DFT results

GGA-PBEsol predicts that NiBiO<sub>3</sub> (space group R3c, #161) has an a-axis length of 5.424 angstrom, a length of lattice vector c of 13.07 angstrom, a D<sub>calc</sub> of 9.442 g/cc and a ⟨d<sub>NN</sub>⟩ of 2.021 angstrom.
PBE+U predicts that MnHf<sub>2</sub>Ag<sub>2</sub>F<sub>14</sub> (space group C2/m, #12) has an a-axis length of 9.230 angstrom, a cell parameter along the b axis of 6.784 angstrom, a length of lattice vector c of 9.237 angstrom and a β (conventional cell) of 90.80 deg.
GGA-PBEsol predicts that MnFe2Ni9 (space group Cmmm) has an a-axis length of 4.944 angstrom, a cell parameter along the b axis of 14.84 angstrom, a length of lattice vector c of 3.497 angstrom, a D<sub>calc</sub> of 8.997 g/cc, a ⟨d<sub>NN</sub>⟩ of 2.456 angstrom and a shortest bond length from Ni to its first coordination sphere of 2.449 angstrom.
GGA-PBE predicts that NbInPb<sub>2</sub>O<sub>6</sub> (space group Amm2, #38) (+2% biaxial strain in the (100) plane) has an a-axis length of 8.035 angstrom, a cell parameter along the b axis of 6.140 angstrom, a length of lattice vector c of 6.288 angstrom, a D<sub>calc</sub> of 7.688 g/cc, a ⟨d<sub>NN</sub>⟩ of 2.052 angstrom and a shortest bond length from O to its first coordination sphere of 1.841 angstrom.
GGA-PBEsol predicts that IrMn (space group C2/m) has an a-axis length of 4.613 angstrom, a cell parameter along the b axis of 2.683 angstrom, a length of lattice vector c of 4.481 angstrom, a D<sub>calc</sub> of 15.77 g/cc, a ⟨d<sub>NN</sub>⟩ of 2.603 angstrom and a β (conventional cell) of 110.2 deg.
GGA-PBEsol gives Cu2O (space group R-3m) an a-axis length of 6.317 angstrom, a length of lattice vector c of 10.53 angstrom, a D<sub>calc</sub> of 3.919 g/cc, a ⟨d<sub>NN</sub>⟩ of 1.837 angstrom, a shortest bond length from O to its first coordination sphere of 1.828 angstrom and a maximum distance from O to its first-shell neighbors of 1.882 angstrom. Experiment gives Cu2O (Pn-3m) a density of 6.14 g/cm³ (298 K).
r²SCAN predicts that Ti<sub>3</sub>ZrSi<sub>2</sub>Ge<sub>2</sub> (space group Pm, #6) (at 8 GPa) has an a-axis length of 5.063 angstrom, a cell parameter along the b axis of 3.626 angstrom, a length of lattice vector c of 7.123 angstrom, a D<sub>calc</sub> of 5.909 g/cc, a ⟨d<sub>NN</sub>⟩ of 2.507 angstrom and a shortest bond length from Si to its first coordination sphere of 2.365 angstrom.
GGA-PBEsol predicts that KLaSn2O6 (space group P4/mmm) (+1.5% uniaxial strain along [001]) has an a-axis length of 4.033 angstrom, a length of lattice vector c of 8.299 angstrom, a D<sub>calc</sub> of 6.292 g/cc, a ⟨d<sub>NN</sub>⟩ of 2.194 angstrom, a shortest bond length from La to its first coordination sphere of 2.694 angstrom and a maximum distance from La to its first-shell neighbors of 2.852 angstrom.
GGA-PBEsol predicts that Na<sub>6</sub>PBi (space group R-3m, #166) (+1.2% biaxial strain in the (0001) plane) has an a-axis length of 5.219 angstrom, a length of lattice vector c of 25.15 angstrom, a D<sub>calc</sub> of 3.173 g/cc, a ⟨d<sub>NN</sub>⟩ of 3.035 angstrom, a shortest bond length from Na to its first coordination sphere of 2.867 angstrom and a maximum distance from Na to its first-shell neighbors of 3.800 angstrom.
rVV10 predicts that MoWSTe<sub>3</sub> (space group P3m1, #156) (-2% uniaxial strain along [1-100]) has an a-axis length of 3.444 angstrom, a length of lattice vector c of 13.87 angstrom, a D<sub>calc</sub> of 7.997 g/cc, a ⟨d<sub>NN</sub>⟩ of 2.649 angstrom, a shortest bond length from Mo to its first coordination sphere of 2.731 angstrom and a maximum distance from Mo to its first-shell neighbors of 2.750 angstrom.
PBE+D3(BJ) gives AlBNP (space group P-6m2) (at 1 GPa) an a-axis length of 3.155 angstrom, a length of lattice vector c of 6.685 angstrom, a D<sub>calc</sub> of 2.386 g/cc, a ⟨d<sub>NN</sub>⟩ of 1.821 angstrom, a shortest bond length from Al to its first coordination sphere of 1.821 angstrom and a maximum distance from Al to its first-shell neighbors of 1.821 angstrom.
GGA-PBE predicts that AlGa<sub>2</sub>ScO<sub>6</sub> (space group R3, #146) (R3 order with 46% unlike pairs) has an a-axis length of 5.084 angstrom, a length of lattice vector c of 13.56 angstrom, a D<sub>calc</sub> of 5.044 g/cc and a ⟨d<sub>NN</sub>⟩ of 1.939 angstrom.